Task: estimate the DFT (PBEsol) result for Na substituting for Ca in CaGa4 in I4/mmm (1 in 9).
Answer: ΔE_sub 1.24 eV

Task: estimate the hybrid DFT (HSE06) result for Cu substituting for Pt in VPt2Pd6 in Fmmm (1 in 6).
Answer: ΔE_sub -0.23 eV